Simulation summary

cubic Ag₃VSe₄ (silver vanadium selenide) (P4̄3m) was studied in r2SCAN+rVV10, where its spontaneous polarization equals 0.0 μC/cm².

BaSrMgAs2 (Cmc21) was studied in r2SCAN+rVV10, where its spontaneous polarization equals 12.1 μC/cm², its ferroelectric switching barrier (upper bound) equals 68.3 meV atom⁻¹, its upper bound on the polar well depth equals 68.3 meV atom⁻¹, its upper limit on the intrinsic ferroelectric switching field Esw equals 52.0 MV/cm and its total-energy difference E(nonpolar reference) − E(polar) equals 68.3 meV atom⁻¹.

Within DFT (r2SCAN), orthorhombic cesium octahydrotriborate (Cmcm) is found to have a spontaneous polarization of 0.0 μC/cm².

Within DFT (r2SCAN), MgGaON (Pca21) is found to have a spontaneous polarization of 111 μC/cm², a ferroelectric switching barrier (upper bound) of 111 meV atom⁻¹, an upper bound on the polar well depth of 111 meV atom⁻¹, an upper limit on the intrinsic ferroelectric switching field Esw of 36.6 MV/cm and a total-energy difference E(nonpolar reference) − E(polar) of 111 meV atom⁻¹.

Within r2SCAN+U, rhombohedral TiVO₃ (titanium vanadium oxide) (R3c) is found to have a spontaneous polarization of 115 μC/cm², a ferroelectric switching barrier (upper bound) of 279 meV atom⁻¹, an upper bound on the polar well depth of 279 meV atom⁻¹, an upper limit on the intrinsic ferroelectric switching field Esw of 61.2 MV/cm and a total-energy difference E(nonpolar reference) − E(polar) of 279 meV atom⁻¹.

Sr2GaAlS5 (Cmc21) was studied in DFT (r2SCAN), where its spontaneous polarization equals 38.1 μC/cm², its ferroelectric switching barrier (upper bound) equals 155 meV atom⁻¹, its upper bound on the polar well depth equals 155 meV atom⁻¹, its upper limit on the intrinsic ferroelectric switching field Esw equals 68.0 MV/cm and its total-energy difference E(nonpolar reference) − E(polar) equals 155 meV atom⁻¹.

monoclinic BaGaH₅ (barium gallium hydride) (P2₁) was studied in DFT (r2SCAN), where its spontaneous polarization equals 30.4 μC/cm², its ferroelectric switching barrier (upper bound) equals 76.2 meV atom⁻¹, its upper bound on the polar well depth equals 76.2 meV atom⁻¹, its upper limit on the intrinsic ferroelectric switching field Esw equals 53.9 MV/cm and its total-energy difference E(nonpolar reference) − E(polar) equals 76.2 meV atom⁻¹.

monoclinic potassium tetrabromozincate (P2₁) was studied in r2SCAN+rVV10, where its spontaneous polarization equals 4.5 μC/cm², its ferroelectric switching barrier (upper bound) equals 0.9 meV atom⁻¹, its upper bound on the polar well depth equals 0.9 meV atom⁻¹, its upper limit on the intrinsic ferroelectric switching field Esw equals 1.6 MV/cm and its total-energy difference E(nonpolar reference) − E(polar) equals 0.9 meV atom⁻¹.

Within DFT (r2SCAN), CaY2SnO6 (R3) is found to have a spontaneous polarization of 77.3 μC/cm², a ferroelectric switching barrier (upper bound) of 111 meV atom⁻¹, an upper bound on the polar well depth of 40.6 meV atom⁻¹, an upper limit on the intrinsic ferroelectric switching field Esw of 61.6 MV/cm and a total-energy difference E(nonpolar reference) − E(polar) of 40.6 meV atom⁻¹.

Within r2SCAN+rVV10, monoclinic CCPS (P2₁/c) is found to have a spontaneous polarization of 0.0 μC/cm².

Experimentally, BiFeO3 (R3c) has a spontaneous polarisation of 100 μC/cm² (perovskite, R3c, remanent polarisation). rhombohedral bismuth ferrite was studied in r2SCAN+U, where its spontaneous polarization equals 104 μC/cm², its ferroelectric switching barrier (upper bound) equals 61.8 meV atom⁻¹, its upper bound on the polar well depth equals 61.8 meV atom⁻¹, its upper limit on the intrinsic ferroelectric switching field Esw equals 11.6 MV/cm and its total-energy difference E(nonpolar reference) − E(polar) equals 61.8 meV atom⁻¹.

Within r2SCAN+U, orthorhombic CaLaCr₂O₆ (calcium lanthanum chromium oxide) (Pmn2₁) is found to have a spontaneous polarization of 3.4 μC/cm² and a ferroelectric switching barrier (upper bound) of 18.5 meV atom⁻¹.

rhombohedral MnNi₂GeO₆ (R3) was studied in r2SCAN+U, where its spontaneous polarization equals 89.0 μC/cm², its ferroelectric switching barrier (upper bound) equals 194 meV atom⁻¹, its upper bound on the polar well depth equals 79.7 meV atom⁻¹, its upper limit on the intrinsic ferroelectric switching field Esw equals 112 MV/cm and its total-energy difference E(nonpolar reference) − E(polar) equals 79.7 meV atom⁻¹.

orthorhombic ordered Sc₀.₅Al₀.₅N (Pmc2₁) was studied in DFT (r2SCAN), where its spontaneous polarization equals 92.4 μC/cm², its ferroelectric switching barrier (upper bound) equals 17.5 meV atom⁻¹, its upper bound on the polar well depth equals 17.5 meV atom⁻¹, its upper limit on the intrinsic ferroelectric switching field Esw equals 6.6 MV/cm and its total-energy difference E(nonpolar reference) − E(polar) equals 17.5 meV atom⁻¹.

Within r2SCAN+rVV10, orthorhombic ordered Mg₀.₅Cd₀.₅Se (Pmn2₁) is found to have a spontaneous polarization of 64.3 μC/cm², a ferroelectric switching barrier (upper bound) of 94.6 meV atom⁻¹, an upper bound on the polar well depth of 94.6 meV atom⁻¹, an upper limit on the intrinsic ferroelectric switching field Esw of 18.9 MV/cm and a total-energy difference E(nonpolar reference) − E(polar) of 94.6 meV atom⁻¹.

Within DFT (r2SCAN), h-yttrium indium oxide is found to have a spontaneous polarization of 8.6 μC/cm², a ferroelectric switching barrier (upper bound) of 4.8 meV atom⁻¹, an upper bound on the polar well depth of 4.8 meV atom⁻¹, an upper limit on the intrinsic ferroelectric switching field Esw of 9.8 MV/cm and a total-energy difference E(nonpolar reference) − E(polar) of 4.8 meV atom⁻¹.